Simulation summary

Formula  Space group  Case  Method  Remark  Result
cubic HfC  Fm-3m, no. 225  ruthenium diffusion via vacancies, on Hf's site, paired with a vacancy of Hf  PBEsol on r2SCAN geometries  the same calculation in r2SCAN missed its lab check; a lower path may be missing  activation energy of diffusion at a fixed vacancy concentration 3.19 eV
SiO2(101) (α-cristobalite, 4.9 single silanols/nm²)  -  reaction La-O-H* + ZrCl4 → La-O-ZrCl3* + HCl (next cycle's ligand exchange; following O-H* + LaCp3 → O-La(C5H5)2* + CpH and then O-La(C5H5)2* + H2O → O-La(C5H5)(OH)* + CpH and then O-La(C5H5)(OH)* + H2O → O-La(OH)2* + CpH; the grafted La is bonded to two O and two OH of the surface), 1.63 nm² cell  rev-vdW-DF2//r2SCAN+rVV10  not checked against measurements; the starting surface has a lower form  adsorption energy before reaction (negative if bound) -2.00 eV; reaction energy (from the separated reactants to the separated products) -0.73 eV; reaction energy (from the separated reactants to the separated products, at the best site found) -0.94 eV; reaction energy (from the separated reactants to the adsorbed products, before desorption) -1.02 eV; desorption energy of the gaseous product 0.29 eV
interstitial hydrogen close to the interface between Al2SiO5 and GaN(0001)  -  2.5 Å into the amorphous Al2SiO5 from interface 1, the Ga face, (0001), of GaN against Al2SiO5, bonded to 1 O at charge +1, bonded to 1 Al + 1 Si at charge -1  HISS  one site in one model; one charge is only metastable; the same calculation in HSE06 missed its lab check  transition level above valence band of GaN (+1/0) 5.70 eV
a free-standing (001) film of 8 cation layers cut from tetragonal (P42/nmc) Hf0.5Zr0.5O2  -  indexed on a 3.6 × 3.6 × 5.2 Å cell, Hf and Zr in alternate planes, with 2 × (O replaced by 2 F) on each face per 26 Å² cell  r2SCAN+rVV10  not checked against measurements; it may have no barrier to the lower form; only metastable  effective coordination number in cation layer 1 (counted from the face with the higher vacuum level) 6.5; effective coordination number in cation layer 2 (counted from the face with the higher vacuum level) 6.9; effective coordination number in cation layer 3 (counted from the face with the higher vacuum level) 7.0; effective coordination number in cation layer 4 (counted from the face with the higher vacuum level) 7.0; effective coordination number in cation layer 5 (counted from the face with the higher vacuum level) 7.0; effective coordination number in cation layer 6 (counted from the face with the higher vacuum level) 7.0
hexagonal SiC  P6_3mc, no. 186  cleavage along the (10-10) plane, 6H polytype, a cut that shares one atomic plane's atoms between the two sides, with Si and C outermost on both sides  DFT (r2SCAN)  not checked against measurements; this cut was chosen for its relaxed work, and a flat one may break fewer bonds  peak traction (in rigid separation) 57.2 GPa; opening at the peak traction 0.54 Å
normal spinel Al2MgO4  -  point defect Ru_Mg  r2SCAN with HSE06 band edges  such peaks were too low in GaN  emission peak if radiative (hole capture at charge 0) 2.61 eV
amorphous In-Ga-Zn oxide (In:Ga:Zn = 2:3:1)  -  nearest metal to an H on metal at an O vacancy holding one H (charge +1)  DFT (r2SCAN)  such values missed their lab check; a learned potential made the glass; some sites include a lasting rearrangement of the glass  size of the quadrupole coupling C_Q of ⁷¹Ga (mean over 20 sites where that is Ga) 18.9 MHz; size of the quadrupole coupling C_Q of ⁷¹Ga (lowest of 20 sites where that is Ga) 3.1 MHz; size of the quadrupole coupling C_Q of ⁷¹Ga (highest of 20 sites where that is Ga) 29.7 MHz; scatter (1σ) of the size of the quadrupole coupling C_Q of ⁷¹Ga (over 20 sites where that is Ga) 7.4 MHz; size of the quadrupole coupling C_Q of ⁷¹Ga (mean over the 13 sites where it's bonded to 3 O and 1 H) 16.5 MHz; size of the quadrupole coupling C_Q of ⁷¹Ga (mean over the 7 sites where it's bonded to 4 O and 1 H) 23.3 MHz
AuAl  P21/m  interstitial N next to a vacancy of Al, vacancy on the 2e Al site whose nearest neighbor is Au at 2.59 Å, in a hole beside the vacant site, cell with β = 92°  DFT (r2SCAN)  only metastable, as the same atoms are lower as a pair  relaxation volume (240-site supercell) 5.1 Å³; distance from the defect atom to the nearest Al atom 1.82 Å; distance from the N defect atom to the center of the vacant site 3.73 Å; Bader charge of the N defect atom -2.17 e
hafnon (HfSiO4)  -  Vac_O–Si_Hf center, charge -1, spin 1/2, about C1 symmetry, nucleus: Si with 3 O at 1.74 to 1.76 Å, part of the defect and with the most spin  hybrid DFT (HSE06)  -  net spin on the atom (in its Voronoi cell) 0.626 electrons; net s spin on the atom (in its PAW sphere) 0.252 electrons; net p spin on the atom (in its PAW sphere) 0.146 electrons; net d spin on the atom (in its PAW sphere) 0.004 electrons
amorphous indium gallium oxide with an atomic In:Ga ratio of 1:5  -  O atom (bonded to 4 Ga; 3.25 Å from the defect) at an O vacancy holding two H (charge +2; as one H on metal and a hydroxyl; the missing O was bonded to 1 In and 2 Ga; nearest metals Ga at 1.8 Å, Ga at 1.9 Å, In at 2.3 Å, Ga at 3.1 Å and Ga at 3.3 Å)  LAK on r2SCAN geometries  such values missed their lab check; a learned potential made the glass  quadrupole coupling C_Q of ¹⁷O -2.96 MHz
TaSi2  P6222  free-standing 1.61 nm thick (10-10) film, 23 atomic layers, both faces Si-terminated and cut 0.66 Å above the next Si layer, 300 K, current along [1-210]  DFT (r2SCAN)  not checked against measurements  ballistic conductance per width 5.03 G₀/nm; ballistic conductance per cross-sectional area 0.242 ×10¹⁵ S/m²; ratio to the bulk's ballistic conductance per area 0.649; ratio to the bulk's conductivity (at the same constant relaxation time) 0.398
c-In2O3  -  point defect B_In, C2-symmetric In site, charge +2, B relaxed off the site, no free-carrier scattering, 1e20 defects/cm³  r2SCAN + T-matrix and Boltzmann transport  this method missed its lab check on dopants that give free carriers; the defect's scattering is probably a little low  reduction of the lattice thermal conductivity at 300 K 28 %; added thermal resistivity at 300 K 29 m K/kW
Si dangling bond (two C, one N back bonds) with the Si exchanged for B, near the nitrided SiO2–4H-SiC(11-20) interface  -  0.7 Å into the 4H-SiC from interface 1  hybrid DFT (HSE06)  one site in one model; not checked against measurements  passivation reaction energy (negative if exothermic) exchanging atoms with α-rhombohedral B and Si (Fermi level at mid-gap of 4H-SiC) -0.44 eV
C-type Y2O3  -  F_O–F_O center, charge +1, spin 1/2, about C1 symmetry, nucleus: Y with 6 O at 2.28 to 2.33 Å, 3.89 Å from the atom with the most spin  r2SCAN on HSE06 geometries  this charge is never the stable one  net spin on the atom (in its Voronoi cell) 0.091 electrons
amorphous indium zinc oxide with an atomic In:Zn ratio of 1:5  -  defect-free  DFT (r2SCAN)  such values missed their lab check; a learned potential made the glass  mean size of the quadrupole coupling C_Q of ⁶⁷Zn (highest of 6 quenched samples) 20.7 MHz; scatter (1σ) of the mean size of the quadrupole coupling C_Q of ⁶⁷Zn (over 6 quenched samples) 0.7 MHz
amorphous InGaZnO4 with an amorphous Al2O3 overlayer  -  O atom (bonded to 1 O at 1.30 Å; bonded to the added O; 5.4 Å into the amorphous InGaZnO4 from the interface) at interstitial O (charge +1; spin moment 1 μB; 5.5 Å into the amorphous InGaZnO4 from the interface) in a stack  hybrid DFT (HSE06)  one small model of the interface; includes a wider rearrangement of the stack  intrinsic-atomic-orbital (IAO) charge of O (ground state) -0.29 e
zinc-blende ZnSe  -  point defect Sb_Se, charge -1  DFT (PBEsol)  -  distance from Sb to Zn (the 4 nearest Zn) 2.50 Å; stretching force constant between Sb and Zn (the 4 nearest Zn) 7.1 eV/Å²
diamond cubic Si  Fd-3m, no. 227  Na_i–Zn_Si center, charge 0, spin 1/2, about Cs symmetry  r2SCAN on HSE06 geometries  probably depends on the cell's size  net spin on all the Na atoms 0.01 electrons; net spin on all the Si atoms 0.91 electrons; net spin on all the Zn atoms 0.08 electrons
a Ge dangling bond (backed by two Si and one Ge) near the interface of SiO2 on relaxed Si0.5Ge0.5(001)  -  0.9 Å into the Si0.5Ge0.5 from interface 1, total charge 0, reaction: Ge-H + H2O → Ge-OH + H2  HISS  one path at one site in one model; not checked against measurements  energy of the initial state relative to the neutral passivated site alone and H2O in the gas -0.17 eV; energy of the transition state relative to the neutral passivated site alone and H2O in the gas 2.23 eV; energy of the final state relative to the neutral passivated site alone and H2O in the gas 1.21 eV
the reaction Co(CH2CHCH2)(CO)3* → Co(CH2CHCH)(CO)3* + H* on Si-terminated CoSi2(111) precovered with 16.1 Si per nm²  -  1.49 nm² cell  RPBE//rev-vdW-DF2  the barrier may be too low, as DFT didn't follow the whole path; it binds differently on the clean surface  energy of the transition state less that on the clean surface, both relative to the gas -0.43 eV
non-crystalline SiOₓ of composition x = 1.75 (Si40O70 cell)  -  one N2 molecule, at one cell's lowest site, centred 3.23 Å from the nearest atom of the undisturbed glass, closest contact N to O 3.11 Å  r2SCAN+rVV10  not checked against measurements; the glass is a bond-switching model  solution energy (from the free gas, negative if bound) -0.29 eV; zero-point correction to the solution energy 0.02 eV
the reaction RhCp(CO)2* → RhCp(CO)* + CO* on Rh(211) precovered with 11.2 H per nm²  -  1.78 nm² cell  harmonic transition-state theory on r2SCAN+rVV10//rev-vdW-DF2  the same calculation in rev-vdW-DF2 missed its lab check on clean surfaces' barriers; the slab's lower magnetic state isn't used; may be too fast, as any rise to the separated fragments isn't counted  log10 of the reaction probability per collision from the gas (300 °C, if the layer doesn't block it) 0.0
clean cobalt (0001) surface  -  ordered monolayer of the carboxylic acid C12H25NO2 (R-COOH → RCOO* + ½ H2, R = 11-aminoundecyl), 3.81 molecules per nm², 1 per cell  rev-vdW-DF2  -  number of gauche bonds in the tails 0 per cell; mean number of bonds to the surface 2 per molecule; mean bond length from the molecule's O to the surface's Co 1.97 Å
interstitial hydrogen in amorphous indium gallium zinc oxide (In:Ga:Zn = 1:3:6)  -  154-atom sample no. 1  HSE06 (relaxed in HSE06) + transition-state theory with r2SCAN prefactors  a learned potential made the glass; the activation energy is too high, to judge by measurements  log10 of the defect's diffusivity in cm²/s (charge +1, at 100 °C) -16.5; log10 of the defect's diffusivity in cm²/s (charge +1, at 200 °C) -13.3; log10 of the defect's diffusivity in cm²/s (charge +1, at 300 °C) -11.3; log10 of the defect's diffusivity in cm²/s (charge +1, at 400 °C) -9.8
bare Mo(110)  -  band of the symmetric C-H stretch of CH2 bonded to C and three Mo (one mode per cell) at the reacting site before the step Et* + H* → C2H6 (earlier: C2H6 dissociates at a bond to H), 1.1 nm² cell  DFT (PBEsol)  such values missed their lab check in r2SCAN+rVV10  harmonic wavenumber 2517 cm-1
reaction SiH3N(CH3)2* → SiH2N(CH3)2* + H* on Si-terminated IrSi(011) (axes b < a < c) precovered with 3.8 PF3 per nm²  -  1.57 nm² cell  harmonic transition-state theory on RPBE//rev-vdW-DF2  the layer rearranges into a higher form than its reference, and a lower one may exist; any barrier to entering the layer is left out; may be too fast, as any rise to the separated fragments isn't counted  log10 of the reaction probability per collision from the gas (300 °C, if the layer doesn't block it) -19.9
amorphous multicomponent oxide with In, Ga and Zn cations in a mole ratio of 3:2:1  -  O atom (bonded to 2 In and 1 Ga; 3.67 Å from the defect) at interstitial H (charge -1; as H on metal; nearest metals In at 1.8 Å, Ga at 2.0 Å, Zn at 2.0 Å, Ga at 2.8 Å and Ga at 3.1 Å)  LAK on r2SCAN geometries  such values missed their lab check; a learned potential made the glass; usually not the lowest form at this charge  quadrupole coupling C_Q of ¹⁷O 4.23 MHz
beta-Ga2O3  C2/m, no. 12  O_i–Ge_Ga center, charge 0, spin 1/2, on the Ga site with 4 O at a mean 1.84 Å, about C1 symmetry, nucleus: Ga with 6 O at 1.94 to 2.10 Å, 2.9 Å from the atom with the most spin  hybrid DFT (HSE06)  this charge is never the stable one  quadrupole coupling eQVzz/h of ⁶⁹Ga 12.2 MHz; field-gradient asymmetry η 0.86; net spin on the atom (in its Voronoi cell) -0.004 electrons; net s spin on the atom (in its PAW sphere) -0.002 electrons; net p spin on the atom (in its PAW sphere) -0.003 electrons; net d spin on the atom (in its PAW sphere) -0.001 electrons
Al(CH3)3 adsorbed on Al-terminated γ-TiAl(110) precovered with 3.7 CH3CH(CH3)O per nm²  -  1.37 nm² cell  r2SCAN+rVV10//rev-vdW-DF2  the same calculation in rev-vdW-DF2 missed its lab check on clean surfaces; an adsorbed state may be short-lived; it may split as it lands; the search may have missed a lower arrangement of the layer; the slab's lower magnetic state isn't used; it binds differently on the clean surface  change in adsorption energy from the clean surface (positive if weaker) 0.79 eV
reaction Si2H6* + Cl* → SiH3SiH2* + HCl* on Ni-terminated δ-Ni2Si(100) (axes b < a < c) precovered with 5.7 Cl per nm²  -  1.05 nm² cell  RPBE//rev-vdW-DF2  an adsorbed state may be short-lived; the layer rearranges into a higher form than its reference, and a lower one may exist; an adsorbate has partly split  reverse activation barrier from the separately adsorbed products 1.17 eV
the aqueous cleavage of the Si-N bond of SiF3-NHSiF3 (a cluster model of silicon nitride) by water (helped by H3PO4)  -  3 further explicit waters, etchant at 1 mol/L, associative path  ωB97M-V/C-PCM//B3LYP-D4  this method missed its lab check; the change with temperature is unreliable; ωB97M-V's Si-N barriers are far below those from measured etch rates  log10 of the Eyring rate per bond in s⁻¹ (80 °C, 1 mol/L of etchant) 4.1; log10 of the Eyring rate per bond in s⁻¹ (160 °C, 1 mol/L of etchant) 3.5
perovskite BaTiO3 with 2 In substituting for Ti and 1 O vacancy per 8 formula units  -  lowest arrangement found, stress-free, space group P1, pseudocubic axes a ≤ b ≤ c  DFT (LDA)  not checked against measurements; the cell is polar, so this may be a frozen ferroelectric's response; includes local shifts around the defects  ionic polarization from formal charges 12.0 μC/cm²